DFT results

| Crystal | Space group | Method | Result |
|---|---|---|---|
| TiRu4Ge3 | I4/mmm, No. 139 | DFT-r2SCAN | elastic stiffness coefficient c33 423.5 GPa; elastic stiffness coefficient c44 38.49 GPa; VRH Poisson's ratio 0.358; polycrystalline longitudinal sound velocity 5.772 km/s; transverse sound velocity v_t of the polycrystalline aggregate 2.712 km/s; θ_D from the mean sound velocity 379.9 K |
| AlInSi2Te6 | P312, No. 149 | HSE06+D3 | elastic stiffness coefficient c33 18.63 GPa; elastic stiffness coefficient c44 5.13 GPa; VRH Poisson's ratio 0.241 |